First-principles data

orthorhombic LuBiO3 (Pnma, No. 62) by r2SCAN+rVV10 -> heat of formation -2.57 eV per atom